Computed values

Calculations on the gas-phase dissociative ionization e⁻ + InCl2(iPr-amd) → InCl2⁺ + iPr-amd + 2 e⁻ (iPr-amd: N,N'-diisopropylacetamidinato) with B2GP-PLYP-D3(BJ)//ωB97X-D3(BJ) (remark: not checked against measurements) yield a thermochemical threshold energy at 0 K of 11.99 eV.
With CCSD(T)//ωB97X-D3(BJ), we obtain for the Co(CO)(NO)(OH2)⁺ + CO + 2e⁻ channel in electron ionization of gas-phase Co(CO)2(NO)(OH2) (remark: not checked against measurements; some of this molecule's thresholds have a large triples correction) a thermochemical threshold energy at 0 K of 8.10 eV.
With CCSD(T)//ωB97X-D3(BJ), we obtain for the electron-induced heterolytic dissociation Mo(C2H4)(CO)3 → Mo(CO)3⁻ + C2H4⁺ in the gas phase (remark: not checked against measurements) a thermochemical threshold energy at 0 K of 10.37 eV.
With ωB97M-V//ωB97X-D3(BJ), we obtain for the gas-phase ion-pair formation e⁻ + Pt(C2Me2)(CO)2 → Pt(CO)2⁻ + MeC≡CMe⁺ + e⁻ (C2Me2: 2-butyne) (remark: not checked against measurements) a thermochemical threshold energy at 0 K of 9.63 eV.
Calculations on the gas-phase ion-pair formation e⁻ + SnCl3(NMe2) → SnCl3⁻ + NMe2⁺ (rearranged) + e⁻ with CCSD(T)//ωB97X-D3(BJ) (remark: not checked against measurements) yield a thermochemical threshold energy at 0 K of 4.25 eV.
With CCSD(T)//ωB97X-D3(BJ), we obtain for the gas-phase ion-pair formation e⁻ + AsH(OiPr)2 → AsH(OiPr)⁻ + OiPr⁺ (rearranged) + e⁻ (remark: not checked against measurements) a thermochemical threshold energy at 0 K of 7.87 eV.
Calculations on the gas-phase dissociative electron attachment e⁻ + WHEt5 → WEt5⁻ (rearranged) + H with B2GP-PLYP-D3(BJ)//ωB97X-D3(BJ) (remark: not checked against measurements) yield a thermochemical threshold energy at 0 K of 1.35 eV.
Calculations on the gas-phase dissociative ionization e⁻ + ScH(iPr)2 → Sc(iPr)2 + H⁺ + 2 e⁻ with PBE0-D3(BJ)//ωB97X-D3(BJ) (remark: not checked against measurements) yield a thermochemical threshold energy at 0 K of 16.78 eV.
With r2SCAN-D4//ωB97X-D3(BJ), we obtain for the gas-phase ion-pair formation e⁻ + Mg(EtCp)(NH2) → Mg(EtCp)⁺ + NH2⁻ + e⁻ (remark: not checked against measurements) a thermochemical threshold energy at 0 K of 9.26 eV.
With B2GP-PLYP-D3(BJ)//ωB97X-D3(BJ), we obtain for the gas-phase dissociative electron attachment e⁻ + Mo(CO)5(NMe3) → Mo(CO)5⁻ + NMe3 (remark: not checked against measurements) a thermochemical threshold energy at 0 K of -0.44 eV.
With CCSD(T)//ωB97X-D3(BJ), we obtain for the gas-phase dissociative electron attachment e⁻ + MgPhCl → MgPh + Cl⁻ (remark: not checked against measurements) a thermochemical threshold energy at 0 K of 1.35 eV.
Calculations on the gas-phase dissociative ionization e⁻ + SnEt2Cl → SnEtCl + C2H5⁺ + 2 e⁻ with CCSD(T)//ωB97X-D3(BJ) (remark: not checked against measurements) yield a thermochemical threshold energy at 0 K of 9.34 eV.
With CCSD(T)//ωB97X-D3(BJ), we obtain for the gas-phase dissociative electron attachment e⁻ + AlCl2(OtBu) → AlCl2 + OtBu⁻ (remark: not checked against measurements) a thermochemical threshold energy at 0 K of 3.17 eV.
Calculations on the gas-phase dissociative electron attachment e⁻ + TeCl(NEt2) → TeCl⁻ + NEt2 with r2SCAN-D4//ωB97X-D3(BJ) (remark: not checked against measurements) yield a thermochemical threshold energy at 0 K of -0.47 eV.
With CCSD(T)//ωB97X-D3(BJ), we obtain for the gas-phase dissociative electron attachment e⁻ + AlCl3(py) → AlCl2(py)⁻ (as loosely held pieces) + Cl (py: pyridine) (remark: not checked against measurements; a ground state's spin is unsure) a thermochemical threshold energy at 0 K of 3.98 eV.
Calculations on the gas-phase dissociative electron attachment e⁻ + MoO2Cl2(thf) → MoO2Cl(thf)⁻ (as loosely held pieces) + Cl (thf: tetrahydrofuran) with PBE0-D3(BJ)//ωB97X-D3(BJ) (remark: not checked against measurements; a ground state's spin is unsure) yield a thermochemical threshold energy at 0 K of 1.92 eV.